First-principles data

Crystal & Space group & Case & Functional & Remark & Result & observed \\
\hline
ordered Ge$_{0.5}$Si$_{0.5}$O$_2$ & C222$_1$ & - & GGA-PBEsol & - & hole mass (harmonic mean over directions) 2.574 m_e & - \\
ordered In$_{0.5}$Al$_{0.5}$YN$_2$ & P-4m2 & - & DFT-LDA & doubtful: the gap is so narrow that the bands may be inverted & hole mass (harmonic mean over directions) 2.398 m_e & - \\
AgTe & Pnma & -2.4% biaxial strain in the (001) plane & GGA-PBE & - & hole mass (harmonic mean over directions) 0.516 m_e; energy relative to the unstrained cell 5.685 meV/atom; mean in-plane stress, positive in tension -1.388 GPa & - \\
ordered ZnSi$_{0.5}$Ge$_{0.5}$N$_2$ & Pc & (001) plane strained biaxially by +1% & GGA-PBEsol & - & hole mass (harmonic mean over directions) 1.066 m_e; energy relative to the unstrained cell 2.481 meV/atom; mean in-plane stress, positive in tension 3.804 GPa & - \\
ordered In$_{0.5}$Ga$_{0.5}$AlO$_3$ & Cm & (100) plane strained biaxially by +4.5% & GGA-PBEsol & doubtful & hole mass (harmonic mean over directions) 2.977 m_e & - \\
AlBNP & P3m1 & (0001) plane strained biaxially by -3% & GGA-PBE & - & hole mass (harmonic mean over directions) 0.393 m_e; energy relative to the unstrained cell 30.10 meV/atom; mean in-plane stress, positive in tension -14.44 GPa & - \\
3C-SiC & F-43m & uniaxial [001] strain of +2.4%, laterally clamped & GLLB-SC & - & hole mass (harmonic mean over directions) 0.517 m_e & unstrained SiC (3C, F-43m): hole mass = 0.45 m_e \\
ScLaAl2O6 & P-3m1 & - & GGA-PBEsol & - & hole mass (harmonic mean over directions) 1.666 m_e & - \\
ZrPCl & P-4m2 & pressurized to 2 GPa & TPSS & doubtful & hole mass (harmonic mean over directions) 0.760 m_e & - \\
wurtzite GaAs & - & pressurized to 0.5 GPa & GGA-PBE & doubtful: the gap is so narrow that the bands may be inverted & hole mass (harmonic mean over directions) 0.045 m_e & GaAs (zinc blende, F-43m) at ambient pressure: hole mass = 0.5 m_e \\
In3AlO6 & R3 & - & GGA-PBE & doubtful & hole mass (harmonic mean over directions) 1.721 m_e & - \\
GeHfO$_4$ & F-43m & - & GGA-PBEsol & doubtful & hole mass (harmonic mean over directions) 2.587 m_e & - \\
Y$_2$HfGeO$_7$ & Cm & - & GGA-PBE & doubtful & hole mass (harmonic mean over directions) 5.391 m_e & - \\
Fe$_2$Se$_3$O$_9$ & P6$_3$/m & uniaxial [0001] strain of +3%, laterally clamped & GGA-PBEsol & not the ground state; doubtful & hole mass (harmonic mean over directions) 3.179 m_e & - \\
ordered Mg$_{0.4}$Zn$_{0.6}$O & Imm2 & under biaxial strain of -2.25% in the (001) plane, other dimensions fixed & GGA-PBEsol & doubtful & hole mass (harmonic mean over directions) 0.797 m_e & - \\
rock-salt RbF & Fm-3m & -3% biaxial strain in the (110) plane & GGA-PBEsol & doubtful & hole mass (harmonic mean over directions) 2.719 m_e & - \\